Computed values

compound  method  valence offset (film less substrate) [eV]  conduction offset (film less substrate) [eV]
cubic PbTiO3 (100) with a cubic Ge (110) overlayer, lattice match 3  r2SCAN+rVV10 with HSE06 band edges  2.09  0.0498